Calculated properties

Compound	System	Functional	Remark	Activation barrier from the separately adsorbed reactants [eV]
reaction ZrCp2Cl2* + AlH3* → ZrCp2Cl* + AlH3Cl* on Al-terminated D023-ZrAl3(110)	-	rev-vdW-DF2	this method missed its lab check	0.56
Rh(100) surface reaction between an adsorbed hfac ligand and H2O* that produces H(hfac)* and OH*	Hhfac: hexafluoroacetylacetone (enol), hfac: hexafluoroacetylacetonate	r2SCAN+rVV10//rev-vdW-DF2	the same calculation in rev-vdW-DF2 missed its lab check; a lower minimum lies just before the saddle	0.02
conversion of adsorbed CHCHCHCHCCH and adsorbed oxygen into adsorbed CHCCHCHCCH and adsorbed OH on W(110)	-	r2SCAN+rVV10//rev-vdW-DF2	the same calculation in rev-vdW-DF2 missed its lab check	1.85
reaction Ir(MeCp)(chd)* + H* → Ir(chd)* + MeCpH* on Ir(100)	MeCpH: 1-methylcyclopentadiene, chd: 1,3-cyclohexadiene	optB88-vdW//rev-vdW-DF2	the same calculation in rev-vdW-DF2 missed its lab check; an adsorbate's ring lies on the surface, and has nearly left its metal; the saddle is only one stage's, and another may be higher; the barrier may be far too high, as the path may not begin at the reactant's lowest pose; DFT didn't follow the whole path	1.01